Simulation summary

A surface O atom (bonded to H and 3 La; 0.4 Å above the adsorbate-free surface's top heavy atom) beside reacted acetylacetone (enol) (split into C5H7O2 (on La) and H (on O)) on clean (0001) surface of hexagonal La2O3 (adsorbate coverage of 0.83 per nm²) was studied in r2SCAN+rVV10 (remark: other products may be lower), where its O-H bond distance equals 0.96 angstrom, its distance from O to its nearest bonded La neighbour equals 2.47 angstrom and its longest O-La bond distance equals 2.62 angstrom.
Within r2SCAN+rVV10, a surface O atom (bonded to H and 2 Zn; accepting an H bond from O; 0.3 Å above the adsorbate-free surface's top heavy atom) beside intact adsorbed SiH2Cl2 on hydroxylated (0001) slab of wurtzite ZnO (bridging OH: 5.6 nm⁻²) (adsorbate coverage of 0.92 per nm²) (remark: the slab has an unscreened polarization field; at best metastable, as a reacted form is lower; a bond of the surface opens) is found to have an O-H bond distance of 0.96 angstrom, a distance from O to its nearest bonded Zn neighbour of 2.03 angstrom, a longest O-Zn bond distance of 2.25 angstrom and a length of the hydrogen bond accepted from oxygen, measured between H and the acceptor of 1.57 angstrom.
Within r2SCAN+rVV10, a surface O atom (bonded to H and 2 Hf, and to Hf of the adsorbate; 1.1 Å below the adsorbate-free surface's top heavy atom) beside the adsorbed product of the step O-Hf(NEtMe)3* + H2O → O-Hf(NEtMe)2(OH)* + HNEtMe (earlier: Hf(NEtMe)4 binds at O-H and loses NEtMe as HNEtMe) on amorphous HfO2 surface at a coverage of 6.7 OH per nm² (adsorbate coverage of 0.84 per nm²) (remark: one small patch, and a learned potential made the glass; the product may have lower forms) is found to have an O-H bond distance of 0.96 angstrom, a distance from O to its nearest bonded Hf neighbour of 2.18 angstrom, a longest O-Hf bond distance of 2.32 angstrom and an oxygen–hafnium bond distance to the adsorbate of 2.39 angstrom.
Within r2SCAN+rVV10, a surface O atom (bonded to H and Ge, and to In of the adsorbate; 1.1 Å below the adsorbate-free surface's top heavy atom) beside reacted InMe3 (split into C2H6In (on O) and CH3 (on Ge)) on Ge(100)-(2×1), with one OH and one H on each dimer, and every OH on the same side of the row (coverage 0.78 per nm²) (remark: other products may be lower) is found to have an O-H bond distance of 0.96 angstrom, an O-Ge bond distance of 2.12 angstrom and an oxygen–indium bond distance to the adsorbate of 2.15 angstrom.